DFT results

Formula  Space group  System  Method  Remark  Result
CH₃CCH₃ adsorbed on Al-terminated γ-TiAl(110)  -  -  RPBE//rev-vdW-DF2  the same calculation in rev-vdW-DF2 missed its lab check  formation energy with CH₄(g) and H₂(g) as reference states 3.44 eV
dissociative electron capture by gaseous SnO₂ to give SnO⁻ and atomic oxygen  -  -  ωB97M-V//ωB97X-D3(BJ)  not checked against measurements  thermochemical threshold Eth(0 K) 1.63 eV
rhodium vacancy on the Rh/Si-terminated (101) face of RhSi in the MnP structure  -  surface atoms displaced to the lowest-energy structure found in the as-cut cell  GGA-PBEsol  not checked against measurements  effective formation energy, measured from the perfectly stoichiometric bulk crystal at 300 °C 1.25 eV
clean (110) surface of NiAl  -  O atom (bonded to N, and to Al of the surface) of intact adsorbed NO, adsorbed at an areal density of 1.08/nm²  r2SCAN ΔSCF on r2SCAN+rVV10 geometries  its lab check passed, but had no case like this  EB(O 1s) (EF = 0, calibrated to one experimental line) 530.61 eV
amorphous InGaZnO4 of low density (5.24 g/cm³)  -  H atom (neighbours Ga at 1.59 Å (which has 4 O); nearest O at 2.83 and 2.85 Å) at an O vacancy holding one H (charge 0; as H on metal; the missing O was bonded to 2 Ga and 1 Zn; nearest metals Ga at 1.8 Å, Ga at 2.0 Å, Zn at 2.3 Å, In at 3.4 Å and In at 3.9 Å)  LAK on r2SCAN geometries  a learned potential made the glass; it may ionize in a larger cell; this form is never the stable one in HSE06  s-channel spin population in the atom's projector augmented-wave sphere 0.016 electrons
amorphous In2O3  -  O atom (neighbours In at 2.05 Å (which has 4 O), In at 2.12 Å (6 O), In at 2.20 Å (5 O); 2.12 Å from the defect) at an O vacancy (charge +2; the missing O was bonded to 4 In; nearest metals In at 2.2 Å, In at 2.5 Å, In at 2.9 Å, In at 3.0 Å and In at 3.6 Å)  LAK with a full core hole on r2SCAN geometries  such values missed their lab check; a learned potential made the glass  O K-edge XAS onset shift vs. the same atom in the defect-free structure -0.31 eV; centre-of-gravity shift of the O K-edge absorption spectrum with respect to the same atom in the defect-free cell -0.41 eV
Si–O bond cleavage in Si(OH)₃-OH by H₃PO₄ with H₃O⁺ in aqueous solution  -  3 additional explicit water molecules, 1 M preassociated etchant, associative pathway  LC-ωPBE-D3(BJ)/SMD//B3LYP-D4  this method missed its lab check  effective activation Gibbs energy at 25 °C (maximum rise above the lowest preceding minimum, reactants included) 49.1 kJ mol⁻¹; log10 of the per-bond transition state theory rate in s⁻¹ at 25 °C with 1 M preformed etchant complex 4.2
C  Fd-3m  Mo on C's site  DD-RSH-CAM  less sure for a partly filled d or f shell; a charge may not be stable  (+2/+1) CTL above the VBM 0.27 eV; (+2/+1) CTL below the CBM 5.28 eV
the reaction Zr(N(CH3)2)4* → Zr(N(CH3)2)3* + N(CH3)2* on Si-terminated ZrSi2(021) (axes c < a < b)  -  -  optB88-vdW//rev-vdW-DF2  this method puts whole depositions too far uphill  surface reaction energy ΔE, each adsorbate in its own cell -0.90 eV
the reaction SiH2CH3* → SiHCH3* + H* on Ni-terminated δ-Ni2Si(100) (axes b < a < c)  -  -  rev-vdW-DF2  this method missed its lab check; the top lies below the separated reactants or products  transition-state energy relative to the adsorbed reactant 0.35 eV
low quartz (silicon(IV) oxide)  -  Se_O, charge +1, spin 1/2, about C1 symmetry, nucleus: O with 2 Si at 1.62 Å, 3.12 Å from the atom with the most spin  HSE  -  smallest-magnitude principal value of the ¹⁷O hyperfine tensor -8.79 MHz; ¹⁷O HFC principal value Aii (second largest in magnitude) -8.82 MHz; largest-magnitude principal value of the ¹⁷O hyperfine tensor -20.3 MHz; core-polarization contribution to the ¹⁷O isotropic hyperfine coupling constant 2.82 MHz
Cu adatom on freestanding N-doped divacancy graphene with 4 N atoms substituted at the vacancy edge  -  -  RPBE on r2SCAN+rVV10 geometries  the same calculation in r2SCAN+rVV10 missed its lab check  Eb at the lowest-energy site, relative to the free atom (positive = bound) 4.37 eV; energy relative to an adatom on the pristine sheet at its deepest site -4.47 eV
(CH3)3CNH2 adsorbed on Si-terminated hexagonal MoSi2(10-11)  -  -  optB88-vdW//rev-vdW-DF2  the same calculation in rev-vdW-DF2 missed its lab check  adsorption energy ΔE_ads (exothermic negative) -1.28 eV; energy of formation from CH₄(g), NH₃(g) and H₂(g) 1.32 eV
fluorinated wurtzite ZnO(10-10), with 11.9 F per nm²  -  -  r2SCAN ΔSCF on r2SCAN+rVV10 geometries  its lab check passed, but had no case like this; the surface is metastable, as it has a lower form; its calibration, in a metal, may not carry over  EB(Zn 2p3/2) (interior site ~6 Å deep, E_vac = 0, calibrated to one experimental line) 1027.90 eV
gas-phase dissociative ionization e⁻ + Zr(iPr)(OMe)3 → Zr(iPr)(OMe)2⁺ (rearranged) + OCH3 + 2 e⁻  -  -  r2SCAN-D4//ωB97X-D3(BJ)  not checked against measurements  thermochemical threshold Eth(0 K) 10.23 eV
V + Se system (two neutral atoms in free space)  -  lowest electronic state found, relative to the separated-atom limit  scalar-relativistic CCSD(T)  not checked against measurements; less sure, as one determinant describes the pair poorly  interaction energy at a separation of 1.2 Å 44.62 eV
AlRe₂  I4/mmm  Re_Al-V_Al pair  r²SCAN  this method missed its lab check on diffusion in compounds; uses lower magnetic states in which it wasn't relaxed  E_f,eff (300 °C, stoichiometric composition) 4.01 eV
Si₃₆F₈O₆₈ model of FSG (SiOF) containing 7 atom % F  -  one Cl2 molecule  r2SCAN on r2SCAN+rVV10 geometries  not checked against measurements; the glass is a bond-switching model  energy barrier for permeation from the gas phase to the highest saddle point on the most favourable path through the glass, median across 5 simulation cells 1.38 eV; activation energy for diffusion, from the most stable site to the top of the easiest path through the glass (median of 5 cells) 1.43 eV
gas-phase dissociative ionization e⁻ + SiMe3(dmp) → SiMe3⁺ + dmp + 2 e⁻  -  dmp: 3-dimethylaminopropyl  B2GP-PLYP-D3(BJ)//ωB97X-D3(BJ)  not checked against measurements  thermochemical threshold Eth(0 K) 9.92 eV
LaSi₂ (lanthanum disilicide)  I4₁/amd  Nᵢ  GGA-PBEsol  not checked against measurements  formation energy relative to the most stable N site in the extreme La-rich limit, where a native defect has zero formation energy 0.20 eV; formation energy relative to the most stable N site in the extreme Si-rich limit, where a native defect has zero formation energy 0.00 eV; defect formation energy relative to the lowest-energy N site, with chemical potentials halfway between their extremes 0.00 eV
Mo(110)-(2×1) with 0.5 ML of O in threefold hollow sites  -  surface Mo atom (bonded to 2 O and 10 Mo, and to Cl of the adsorbate; 1.1 Å below the adsorbate-free surface's top heavy atom; one of 2 alike) beside reacted Cl2 (split into 2 × Cl (on Mo)), adsorbed at an areal density of 0.89/nm²  PBEsol ΔSCF on r2SCAN+rVV10 geometries  other products may be lower  EB(Mo 3d5/2) (EF = 0, calibrated to one experimental line) 228.30 eV; Mo 3d5/2 binding energy shift relative to the substrate peak 0.40 eV
c-elemental silicon  -  Al_Si–Va_Si pair, M_tot = 0 μ_B at q = +1, M_tot = 1 μ_B at q = 0  r²SCAN  such energies were too low in their lab check  classical (Franck-Condon) emission energy for radiative electron capture at charge +1 0.73 eV
O-site vacancy in amorphous quaternary In–Ga–Zn–O, In:Ga:Zn = 1:2:1  -  structure 8, 171 atoms per cell, EF = EC, μ = ½E(O₂)  HSE06 (relaxed in HSE06)  a learned potential made the glass; not checked against measurements; the highest saddle's energy is only estimated; corrected for the glass's own relaxation  sum of the lowest formation energy and the long-range migration barrier, charge +2 4.07 eV
elementary step Al(CH₃)₂ClF* + IrF₅* → Ir(CH₃)F₅* + Al(CH₃)ClF* on Al/Ir-terminated IrAl(110)  -  -  RPBE//rev-vdW-DF2  only an estimate, as no saddle converged  activation energy relative to the separately adsorbed reactants 1.92 eV